Simulation summary

Compound  Space group  Case  Theory  Ionisation energy [eV]
SnGe₂  I4₁/amd, #141  (1 0 1) facet, 8.2 Å film, hydrogen-capped  DFT-HSE06  4.67